Task: estimate the r2SCAN result for Al on Hf's site next to Y on Hf's site in monoclinic HfO2 in P21/c (charge -2) (remark: such values missed their lab check).
Answer: initial-state ΔEB(O 1s) w.r.t. perfect crystal (avg. of 2 atoms at r = 3.1 Å from defect center, higher-valued of 2 site types at this r) -0.68 eV, initial-state ΔBE(O 1s) vs. defect-free crystal (single atom at r = 3.3 Å from defect center) -1.21 eV, initial-state ΔBE(O 1s) vs. defect-free crystal (single atom at r = 3.5 Å from defect center) -0.62 eV, O 1s binding energy shift from the defect-free crystal in the initial-state approximation, for one atom 3.9 Å from the defect centre (lower value of 2 site types at this distance) -0.57 eV, O 1s BE shift vs. defect-free bulk in the initial-state approximation (single atom 3.9 Å from the defect centre, higher-valued of 2 environments at this distance) -0.45 eV and initial-state ΔBE(O 1s) vs. defect-free crystal (single atom at r = 4.2 Å from defect center) -0.62 eV

Task: estimate the r2SCAN result for a nitrogen–scandium defect pair (N_O–Sc_Hf) in ordered Hf₀.₅Zr₀.₅O₂ in Pc, No. 7 (polar orthorhombic phase, alternating Hf/Zr (001) layers, charge state +2, O site coordinated by 2 Hf (2.04–2.13 Å) and 1 Zr (2.17 Å)) (remark: such values missed their lab check).
Answer: initial-state ΔBE(O 1s) vs. defect-free crystal (single atom at r = 5.0 Å from defect center) 0.49 eV